First-principles data

DFT (r2SCAN) gives the (110) surface of Nb6Ni16Si7 (Fm-3m) (ending in 2 Ni over 2 Nb) a work function φ of 4.49 eV.
DFT (r2SCAN) gives the (114) surface of MnPt4Zn3 (I4/mmm) (ending in MnPt4Zn3 over MnPt4Zn3) a work function φ of 4.92 eV.
DFT (r2SCAN) predicts that O5Sc5Si (110) (C2/m) (outermost layer a half-occupied layer of Sc, subsurface O) has a work function φ of 2.63 eV.
DFT (r2SCAN) gives δ-Al3Pd2 (0001) (P-3m1) (outermost layer Al, subsurface Pd) a work function φ of 4.38 eV.
DFT (r2SCAN) gives Ag2BaGaSn (112) (Imm2) (outermost layer Ga, subsurface BaSn) a work function φ of 3.50 eV.
DFT (r2SCAN) gives the (10-11) surface of Ca2Ni3CuSi2 (P3m1) (ending in half a plane of Ni over Cu) a work function φ of 3.56 eV.
DFT (r2SCAN) predicts that the (10-11) surface of RuNb3S6 (P6322) (ending in S over Nb, S, S, Nb, S, S, Nb, S and Ru) has a work function φ of 4.58 eV.
r2SCAN+rVV10 predicts that DySbSc (101) (P4/nmm) (outermost layer Sc, subsurface Sb) has a work function φ of 3.11 eV.
r2SCAN+rVV10 predicts that anti-Th3P4-type Bi3La4 (211) (outermost layer a half-occupied layer of La, subsurface La and Bi) has a work function φ of 2.75 eV.
DFT (r2SCAN) gives Ca7In3O2 (110) (Cmmm) (outermost layer Ca, subsurface CaO, Ca and In) a work function φ of 2.62 eV.
DFT (r2SCAN) gives Ir5La (10-10) (P6/mmm) (outermost layer LaIr, subsurface Ir) a work function φ of 3.20 eV.
DFT (r2SCAN) predicts that AuLiSb (311) (F-43m) (outermost layer Sb, subsurface Li) has a work function φ of 4.66 eV.
DFT (r2SCAN) predicts that the (011) surface of Mn2CoGa (Imm2) (ending in Mn over Co) has a work function φ of 3.83 eV.
DFT (r2SCAN) gives La2PdPt (100) (Amm2) (outermost layer LaPd, subsurface LaPt) a work function φ of 3.09 eV.
r2SCAN+rVV10 predicts that SiTeZr (001) (P4/nmm) (outermost layer Te, subsurface Zr) has a work function φ of 4.90 eV.
DFT (r2SCAN) gives In6PtSr (100) (P4/mmm) (outermost layer a half-occupied layer of In, subsurface SrPtIn2) a work function φ of 4.11 eV.
DFT (r2SCAN) gives N4Ti3V (110) (Pm-3m) (outermost layer TiVN2, subsurface Ti2N2) a work function φ of 3.28 eV.
DFT (r2SCAN) gives inverse Heusler GaMn2Rh (100) (F-43m) (outermost layer MnGa, subsurface MnRh) a work function φ of 3.82 eV.
DFT (r2SCAN) predicts that the (101) surface of ScZrTi2As2 (I4mm) (ending in Ti over Zr) has a work function φ of 3.22 eV.
DFT (r2SCAN) predicts that Rh5RuY6 (021) (Cmmm) (outermost layer Y, subsurface Rh, Y, Rh, Y, Rh, Y and Ru) has a work function φ of 2.89 eV.
DFT (r2SCAN) predicts that Ag3F8Fe (010) (P1) (outermost layer F, subsurface F and Fe) has a work function φ of 7.23 eV.
Experimentally, Cu (Fm-3m) has a work function of 4.48 eV. DFT (r2SCAN) predicts that 9R Cu (01-12) (outermost layer a half-occupied layer of Cu, subsurface Cu and Cu) has a work function φ of 4.60 eV.
DFT (r2SCAN) gives MnPd5S (101) (P4/mmm) (outermost layer a half-occupied layer of Pd, subsurface Pd and Pd) a work function φ of 4.46 eV.
DFT (r2SCAN) gives Al9LaNi3 (01-12) (R32) (outermost layer Al, subsurface Al and 2 Ni) a work function φ of 4.31 eV.